Formula  System  Method  Remark  E$_B$(W 4f7/2) (E$_F$ = 0, calibrated to one experimental line) [eV]  W 4f7/2 core-level shift with respect to the substrate line [eV]  Initial-state component of the W 4f7/2 binding energy shift with respect to the substrate line [eV]  Final-state contribution to the W 4f7/2 core-level shift relative to the substrate peak [eV]
adsorbate-free W (110) facet  surface W atom (bonded to H and 10 W, and to Si of the adsorbate; 0.1 Å above the adsorbate-free surface's top heavy atom; one of 6 alike) beside intact adsorbed trisilylamine, coverage 0.88 per nm²  r2SCAN ΔSCF on r2SCAN+rVV10 geometries  its lab check passed, but had no case like this; partly dissociated, with a bond stretched by over 18%; at best metastable, as a reacted form is lower  31.11  -0.28  -0.21  -0.07